r²SCAN run on Cu migration along the hcp Ru (10-12)[1-210] symmetric tilt GB (remark: this method missed its lab check; may depend on the cell's width) finished: activation energy in the easiest direction minus the bulk value = -1.09 eV, lowest grain-boundary diffusion activation energy relative to bulk, including the segregation energy = -1.66 eV
PBEsol run on Cu self-diffusion along the Σ27 (115)[1-10] symmetric tilt grain boundary in fcc Cu (remark: the same calculation in r2SCAN missed its lab check; may depend on the cell's width) finished: activation energy in the easiest direction minus the bulk value = -0.75 eV
r²SCAN run on Mo self-diffusion along the coincidence interface of Mo(110) with Ta-terminated WC-type TaN(0001), matched at 15:14 surface cells, rotated by 0.4°, TaN strained by 1.4% and -0.7% (remark: this method missed its lab check; an idealized interface; metastable, as the host can rebuild around the defect) finished: activation energy in the easiest direction minus the bulk value = -0.40 eV
RPBE run on Au self-diffusion along the Σ11 (113)[1-10] symmetric tilt grain boundary in fcc Au (remark: the same calculation in r2SCAN missed its lab check; may depend on the cell's width) finished: activation energy in the easiest direction minus the bulk value = -0.31 eV
r²SCAN run on Rh self-diffusion along the coincidence interface of Rh(111) with O-terminated α-quartz SiO2(0001), matched at 13:4 surface cells, rotated by 13.9°, SiO2 strained by -1.5% and -1.5% (remark: this method missed its lab check; an idealized interface; metastable, as the host can rebuild around the defect) finished: activation energy in the easiest direction minus the bulk value = -1.57 eV
r²SCAN run on Al diffusion along the coincidence interface of Cu(111) with Ta-terminated WC-type TaN(0001), matched at 4:3 surface cells, rotated by 30°, TaN strained by -0.6% and -0.6% (remark: this method missed its lab check; an idealized interface; may depend on the cell's width) finished: activation energy in the easiest direction minus the bulk value = -0.69 eV, lowest grain-boundary diffusion activation energy relative to bulk, including the segregation energy = -0.87 eV
r²SCAN run on Ag grain-boundary self-diffusion along the Σ9(221)[1-10] symmetric tilt boundary of fcc Ag (remark: this method missed its lab check; may depend on the cell's width) finished: activation energy in the easiest direction minus the bulk value = -0.74 eV